Calculations on Cs2SCl4Br2 [I4/mmm] with DFT-HSE06 yield a formation enthalpy of -1.00 eV/atom.